Calculated properties

r2SCAN meta-GGA predicts that a random solid solution of Cu2ZnSi0.375Sn0.625S4 [Pmn21, No. 31] has a mixing enthalpy of 7.4 meV/atom, a regular-solution interaction parameter of 0.254 eV per shared site, a ρ of 4.41 g/cm3 and a relative excess volume V^E/V_Vegard of 0.1 %.
r2SCAN+rVV10 predicts that a random solid solution of Mo(Se1−xSx)2 (x = 0.111) [P63/mmc, No. 194] has a mixing enthalpy of 0.9 meV/atom, a regular-solution interaction parameter of 0.013 eV per shared site, a ρ of 6.61 g/cm3 and a relative excess volume V^E/V_Vegard of 0.2 %.
r2SCAN+rVV10 gives a random solid solution of PtxMo1−xSe2 (x = 0.95) [P-3m1, No. 164] a mixing enthalpy of 10.6 meV/atom, a regular-solution interaction parameter of 0.666 eV per shared site, a spin magnetisation per atom of 0.05 μB/atom, a ρ of 9.16 g/cm3 and a relative excess volume V^E/V_Vegard of -0.7 %.
r2SCAN+rVV10 predicts that a random solid solution of W(S1−xOx)2 (x = 0.064) [R3m, No. 160] has a mixing enthalpy of 15.5 meV/atom, a regular-solution interaction parameter of 0.389 eV per shared site, a ρ of 7.62 g/cm3 and a relative excess volume V^E/V_Vegard of 1.4 %.
r2SCAN meta-GGA gives a random solid solution of (AgxCu1−x)2CdSiS4 (x = 0.125) [Pmn21, No. 31] a mixing enthalpy of 4.7 meV/atom, a regular-solution interaction parameter of 0.173 eV per shared site, a ρ of 4.34 g/cm3 and a relative excess volume V^E/V_Vegard of -0.1 %.
r2SCAN+rVV10 gives a random solid solution of LaTe1−xBix (x = 0.5) [Fm-3m, No. 225] a mixing enthalpy of -18.9 meV/atom, a regular-solution interaction parameter of -0.151 eV per shared site, a ρ of 7.28 g/cm3 and a relative excess volume V^E/V_Vegard of 0.0 %.
r2SCAN meta-GGA gives a random solid solution of VxTa1−xB2 (x = 0.75) [P6/mmm, No. 191] a mixing enthalpy of 14.4 meV/atom, a regular-solution interaction parameter of 0.231 eV per shared site, a ρ of 7.13 g/cm3 and a relative excess volume V^E/V_Vegard of 0.9 %.
r2SCAN meta-GGA predicts that a random solid solution of TixCe1−xO2 (x = 0.975) [Pbca, No. 61] has a mixing enthalpy of 12.8 meV/atom, a regular-solution interaction parameter of 1.571 eV per shared site, a ρ of 4.19 g/cm3 and a relative excess volume V^E/V_Vegard of 0.5 %.